compound	space group	system	method	remark	result
orthorhombic AuIn4IrSr2	Amm2, orthorhombic	neutral indium-on-gold antisite, 32-atom cell, from the pure elements	vdW-DF3-opt2	doubtful: it includes the strain energy of another functional's geometry	ΔEf 0.85 eV
cubic AlCuPt (110) surface	F-43m, cubic	10.2 Å film	r²SCAN+SOC	-	E_surf 1.34 J/m^2
triclinic Al2As2Ga4PSb3	P1, triclinic	-	r²SCAN	-	electron effective mass m* 0.07 m0
monoclinic MoTa (100) surface	C2/m, monoclinic	7.9 Å film	MS0	doubtful	density of electronic states g(E) within roughly 0.2 eV on either side of the Fermi level 0.704 states/eV per atom
monoclinic Au3NiPd2Sn6	C2/m, monoclinic	-	SOGGA	-	density of electronic states g(E) within roughly 0.4 eV on either side of the Fermi level 0.405 states/eV per atom
rhombohedral Al3PtRu4Ti2	R3m, rhombohedral	-	HSE12	-	density of electronic states g(E) within roughly 0.2 eV on either side of the Fermi level 0.249 states/eV per atom
monoclinic GaHf2SiZr2	C2, monoclinic	-	GGA-PBEsol	-	B0 130 GPa
orthorhombic ClO3SeTm	Pnma, orthorhombic	-	r²SCAN	-	magnetic moment per atom 0.33 μB per atom
tetragonal Ge2MnVZr2 (001) surface	P-4m2, tetragonal	14.1 Å film	PET-OMat-S (machine-learned potential)	-	E_surf 1.51 J/m^2
CaV2O5	Pmmn	In substituting for V, 1 in 8	AK13	not the ground state	total spin moment per cell 6 μB; maximum site-projected spin moment 1.076 μB
triclinic Pd5Ti2	P-1, triclinic	neutral titanium vacancy defect, 28-atom cell	r²SCAN	-	density of electronic states g(E) within roughly 0.4 eV on either side of the Fermi level 0.677 states/eV per atom
monoclinic BaO5SrY2	Cm, monoclinic	-	GGA-PBEsol	-	B0 111 GPa
2H-stannic sulfide	P-3m1, trigonal	bismuth-on-tin substitution, 1 in 9	LDA (VWN)	doubtful	total spin moment per cell 0.001 μB; maximum site-projected spin moment 0.000 μB
hexagonal C3Ca3Se	P-6m2, hexagonal	-	GGA-PBEsol	-	Debye temperature (elastic) 402.3 K
rhombohedral KLa2O6Ta	R3, rhombohedral	barium-on-potassium substitution, 1 in 4	HSE	-	lattice constant a 6.101 Å; lattice parameter c 14.40 Å; ⟨d⟩ from the doped site to its 3 NNs 2.630 Å; relative change in volume per atom 0.258 %
tetragonal ordered MgS0.5Se0.5	I-42d, tetragonal	-	vdW-DF3-opt2	-	calculated widest DOS gap near the Fermi level EF 2.832 eV; calculated E_gap (HOMO-LUMO) 2.832 eV
rhombohedral LaGaO3	R-3c	Mo substituting for Ga, 1 in 8	vdW-DF2	-	total spin moment per cell 3 μB; maximum site-projected spin moment 2.098 μB
tetragonal Hg2P4SiSn	I-4, tetragonal	arsenic-on-phosphorus substitution, 1 in 16	r²SCAN	-	lattice constant a 5.800 Å; lattice parameter c 11.13 Å; ⟨d⟩ from the doped site to its 4 NNs 2.560 Å; relative change in volume per atom 0.747 %
tetragonal Co3IrMg4Sn4	I-42m, tetragonal	-	DFT-LDA	doubtful: it includes the strain energy of another functional's geometry	E_f -0.23 eV/atom
monoclinic ordered In0.5Ga0.5S	P21/m, monoclinic	-	r²SCAN+rVV10	-	E_f -0.65 eV/atom
rhombohedral IPSrZr	R3m, rhombohedral	sodium-on-strontium substitution, 1 in 7	GGA-PBEsol	-	ΔE_sub 0.90 eV
monoclinic Al3La2MgPt2 (010) surface	Cm, monoclinic	8.7 Å film	r²SCAN	-	work function φ 3.77 eV
orthorhombic AuMg3Pd (010) surface	Cmcm, orthorhombic	7.9 Å film	r²SCAN	doubtful	density of electronic states g(E) within roughly 0.2 eV on either side of the Fermi level 0.269 states/eV per atom
tetragonal AuC2K (110) surface	P4/mmm, tetragonal	6.0 Å film	TPSS	doubtful: it includes the strain energy of another functional's geometry	E_surf 0.11 J/m^2